Computed values

Q: What does r²SCAN+rVV10//rev-vdW-DF2 give for decomposition of adsorbed CCH2CH2CCCH2CHC to adsorbed CCH2CH2C and adsorbed CCH2CHC on Ir(211) with 3.7 preadsorbed O atoms per nm² (1.09 nm² cell) (remark: the same calculation in rev-vdW-DF2 missed its lab check on clean surfaces' barriers; the layer rearranges into a higher form than its reference, and a lower one may exist)?
A: The activation energy (E_a) relative to the adsorbed reactant state is 0.91 eV.

Task: estimate the r²SCAN+rVV10//rev-vdW-DF2 result for Mo(CO)(NO)(ads) → Mo(NO)(ads) + CO(ads) on Mo(111) (remark: the same calculation in rev-vdW-DF2 missed its lab check).
Answer: activation energy (E_a) relative to the adsorbed reactant state 0.64 eV

Q: What does RPBE//rev-vdW-DF2 give for the reaction Ru(EtCp)(dmpd)* → Ru(cyclo[C(CHCH3)CHCHCHCH])(dmpd)* + H* on Ru(10-11) (dmpd: 2,4-dimethylpentadienyl) (remark: the reactant is unbound in this method, so this means little)?
A: The activation energy (E_a) relative to the adsorbed reactant state is 0.30 eV.

Q: What does rev-vdW-DF2 give for the elementary step cyclo[C(CCHO)CCHCHCH]* → cyclo[C(CCH)CCHCHCH]* + O* on the Rh(211) surface (remark: this method missed its lab check)?
A: The activation energy (E_a) relative to the adsorbed reactant state is 1.32 eV.

Q: What does r²SCAN+rVV10//rev-vdW-DF2 give for H elimination from adsorbed cyclo[CH2CH2CH2CH2CH2] to adsorbed cyclo[CH2CH2CH2CH2CH] plus adsorbed H on the Al-terminated RuAl(100) surface (remark: the same calculation in rev-vdW-DF2 missed its lab check)?
A: The activation energy (E_a) relative to the adsorbed reactant state is 1.25 eV and the apparent activation barrier, referenced to the gas-phase reactant is 0.85 eV.